According to rVV10, trigonal TaPtSSe3 (space group P3m1) has a density of states within about 0.4 eV of the Fermi level of 0.371 states/eV per atom. At the rev-vdW-DF2 level, a (11-20) thin film of RuB (about 7 Å thick, with Os for the outermost Ru) shows a work function of 5.1 eV. At the HSE level, the (010) surface of NaLiZnSe2 (space group C2/m) (8.1 Å film) shows a mean distance to the nearest neighbour of 2.489 Å, a distance between the film's outermost nuclei of 6.676 Å and a shortest distance between two atoms of 2.347 Å. According to GGA-PBEsol, a (100) thin film of CrRh8 (about 8 Å thick ({110} on the underlying cubic axes), with Ir for the outermost Rh) has a work function of 5.0 eV. According to MS-PBEl, the (010) orthorhombic ZrNbSi surface (space group Pnma) (5.4 Å film) has a work function of 3.4 eV. At the r2SCAN+SOC level, cubic LaYRuPd (space group F-43m) shows an energy of formation of -0.5 eV/atom. According to GGA-PBEsol, monoclinic FeCoPt2Ni3 (space group P2/m) has a computed band gap of 0.0 eV. At the PET-MAD-S 1.6 (machine-learned potential) level, the (100) surface of CaZn3Ge2 (space group C2/m) (7.2 Å film) shows a surface energy of 0.9 J/m2. According to GGA-PBEsol, the (100) surface of BaAg2SiS2Te2 (space group C2) (14.2 Å film) (remark: doubtful: the cells may differ in a second way, such as a distortion that only some of them made, so their differences needn't come from the stated change) has a surface energy of 0.2 J/m2. At the PET-OMAD-S (machine-learned potential) level, a neutral vacant palladium site (8-fold site) in tetragonal Pd3AgCu2 (space group P4/mmm) (24-atom cell, from the pure elements) shows a defect formation energy of 1.3 eV. According to PBE0, monoclinic In5Ga2AsSb6 (space group Cm) has a computed widest gap near the Fermi level of 0.301 eV and a computed gap between filled and empty levels of 0.301 eV. According to r²SCAN, orthorhombic Ba5Bi3O (space group Fmmm) has a lattice constant a of 13.23 Å, a lattice constant b of 13.23 Å and a lattice constant c of 16.12 Å. According to GGA-PBEsol, a neutral vacant sulfur site (next to 3 Cd and 1 Zn) in triclinic Cd2HgZnS4 (space group P1) (32-atom cell, from the pure elements) has a defect formation energy of 2.4 eV. According to GGA-PBEsol, the (110) surface of IrRhGe4 (space group I41/amd) (4.2 Å film) has a computed band gap of 0.0 eV. According to r²SCAN, a neutral Al interstitial in InGaAl2P4 (space group Pmm2) (64-atom cell, from the pure elements) (remark: doubtful) has a defect formation energy of 3.2 eV. According to HSE, tetragonal La4Ru4SnGeSi2 (space group I4mm) has a longitudinal speed of sound in a polycrystal of 4.119 km/s, a transverse speed of sound in a polycrystal of 2.352 km/s and an elastic Debye temperature of 275.5 K. According to rev-vdW-DF2, a neutral vacant gold site (12-fold site) in tetragonal MgAu6 (space group P4/mmm) (28-atom cell) has a density of states within about 0.4 eV of the Fermi level of 0.285 states/eV per atom. According to HISS, the (100) monoclinic Cs5F4Cl surface (space group C2/m) (12.5 Å film) has a computed smallest direct gap of 5.445 eV. According to GGA-PBEsol, the (10-10) surface of RaSr2S3 (space group P-3m1) (11.3 Å film) has an ionization energy of 3.4 eV. At the r2SCAN+SOC level, monoclinic IrGe2 (space group C2/m) (remark: doubtful) shows a density of states within about 0.4 eV of the Fermi level of 0.323 states/eV per atom. According to DFT-LDA, S substituting for As (site 2 of 5) in Ga2Al4As5Sb (space group Cm) (1 in 15) (remark: doubtful: it includes the strain energy of another functional's geometry) has a substitution energy of -0.2 eV. According to SevenNet-0 (machine-learned potential), a neutral vacant carbon site (site 2 of 2) in trigonal Ta5Nb3C2N2 (space group P3m1) (48-atom cell, from the pure elements) has a defect formation energy of 1.6 eV. At the WC level, an iron-for-cobalt substitution (next to 4 Co and 8 Pt) in tetragonal Co5Pt3Pd2 (space group P4/mmm) (20% Fe) shows a density of states within about 0.4 eV of the Fermi level of 1.129 states/eV per atom, a spin polarisation near the Fermi level of -60.32 %, a net spin moment of the cell of 12.05 μB and a largest spin moment on one atom of 2.847 μB. At the r²SCAN level, monoclinic Pt2GaSi (space group P2_1/m) shows a shortest distance between two atoms of 2.406 Å.